Simulation summary

With r²SCAN, we obtain for CaMnAlIn2 [P4/mmm] (remark: not the ground state; doubtful; without LO-TO splitting) a highest zone-center phonon of 451 cm-1.